Q: What does rev-vdW-DF2 give for BF3* → BF2* + F* on Mo(111)?
A: The breaking F-B bond distance at the TS is 2.02 Å, the absolute value of the transition-state imaginary frequency, frozen slab is 246 cm⁻¹, the net charge on the adsorbate at the saddle point (Bader partitioning) is -1.06 e and the zero-point energy correction to the forward activation energy is -0.03 eV.

Task: estimate the rev-vdW-DF2 result for BF3* → BF2* + F* on Ir(211).
Answer: breaking F-B bond distance at the TS 2.02 Å, absolute value of the transition-state imaginary frequency, frozen slab 252 cm⁻¹, net charge on the adsorbate at the saddle point (Bader partitioning) -0.39 e and zero-point energy correction to the forward activation energy -0.06 eV